r2SCAN shifted to the HSE06 gap with spin–orbit coupling predicts that PbYCuTe3 [Cmcm, orthorhombic] has a calculated onset above band gap of 0.65 eV, an onset of direct absorption at 10 per μm of 1.72 eV, a direct absorption at 589 nm of 30 per μm and an efficiency of an ideal solar cell 0.5 μm thick by direct absorption of 13.9 %. r2SCAN+rVV10 gives C23H18Ag2N12 [P1, triclinic] a bulk over shear modulus of 3.51, a longitudinal sound speed of 3.26 km/s, a transverse sound speed of 1.48 km/s, a mean sound speed of 1.67 km/s, a Debye temperature of 220 K and a minimum lattice thermal conductivity of 0.68 W/(m K). r2SCAN+rVV10 gives RhPoAt [C2/m, monoclinic] a nearest neighbours (Rh–Po) of 2.68 Å and a nearest neighbours (Rh–At) of 2.86 Å. r2SCAN+rVV10 gives Cd3In2F8 [C2/m, monoclinic] a hole density of states mass of 3.0 m_e, an effective density of valence states at 300 K of 1.3e+20 per cm³ and a distance to the next valence band of 0.67 eV. r2SCAN+U+rVV10 predicts that SrAg2MnCl6 [R-3, rhombohedral] has an energy above hull of 50 meV/atom and a density of 3.71 g/cm³. r²SCAN gives CaAuZn2Ga [Imm2, orthorhombic] a quadrupole coupling size (Ga) of 9.79 MHz and a highest NQR line (Ga) of 5.35 MHz. r2SCAN shifted to the HSE06 gap predicts that K2SmMoO4(PO4) [Ibca, orthorhombic] (remark: 4f levels left out) has an onset of direct absorption at 1 per μm of 5.79 eV, a calculated onset above band gap of 0.23 eV, an onset of direct absorption at 10 per μm of 6.04 eV, a direct absorption at 589 nm of 0.00 per μm and an efficiency of an ideal solar cell 0.5 μm thick by direct absorption of 0.0 %. r2SCAN+rVV10 predicts that LiPaBr6 [C2/m] has an effective density of valence states at 300 K of 1.9e+20 per cm³ and a distance to the next valence band of 0.09 eV.